First-principles data

Calculations on substitutional carbon (C_O) with additional hydrogen near the a-SiO2/a-InGaZnO4 heterointerface (2.2 angstroms inside the InGaZnO4 (amorphous) from interface 2) with r2SCAN (remark: one site in one model; includes a wider rearrangement of the stack; an unsure charge correction; the passivant doesn't stay bonded at the defect; not checked against measurements) yield a binding energy (positive if bound) relative to interstitial H 6.0 Å into the amorphous InGaZnO4, Fermi level at the VBM of amorphous InGaZnO4 of -0.46 eV, a binding energy of H relative to interstitial H at 6.0 Å into the amorphous InGaZnO4, positive for bound, E_F at the a-InGaZnO4 midgap of -0.46 eV and an E_bind (> 0 if bound) relative to interstitial H 6.0 Å into amorphous InGaZnO4, E_F at CBM (a-InGaZnO4) of -0.46 eV.